Simulation summary

Σ33(714) symmetric tilt grain boundary with a [11-2] tilt axis in BCC Mo
functional: RPBE
remark: not checked against measurements
ideal work of separation: 3.82 J m⁻²

Σ3 (77-5)/(-1 -1 11)[1-10] ATGB in fcc Cu
functional: PBEsol
remark: not checked against measurements; may depend on the cell's size
ideal work of separation: 2.99 J m⁻²

symmetric [1-100] tilt GB on the (11-24) plane in hcp Ru
functional: PBEsol
remark: not checked against measurements
ideal work of separation: 5.40 J m⁻²

Σ25 (710)[001] symmetric tilt grain boundary in β-Sn
functional: RPBE
remark: not checked against measurements; a lower structure may exist; the cut leaves faces that lie above the crystal's plain ones; may depend on the cell's size; the boundary is a wide layer
ideal work of separation: 0.48 J m⁻²

the fcc Rh(111) / 28.4 O atoms per nm² / fcc Rh(111) junction, listed from the bottom up, close-packed rows parallel, the two leads twinned
functional: r2SCAN
remark: this method missed its lab check; an idealized interface; the parted faces rebuild; it has moments that may be an artifact
W_sep,min: 1.37 J m⁻²

the bcc W(001) / 8.3 C atoms per nm² / bcc W(001) junction, listed from the bottom up, close-packed rows parallel
functional: r2SCAN
remark: this method missed its lab check; an idealized interface; it has moments that may be an artifact
W_sep,min: 4.71 J m⁻²

the Al-terminated θ-CuAl2(110) / 3.3 F atoms per nm² / Al2-terminated θ-CuAl2(110) junction, listed from the bottom up, close-packed rows parallel
functional: r2SCAN
remark: this method missed its lab check; an idealized interface
W_sep,min: 1.59 J m⁻²

Σ13 (320)[001] symmetric tilt grain boundary in diamond-cubic Si
functional: r2SCAN
remark: not checked against measurements
ideal work of separation: 2.67 J m⁻²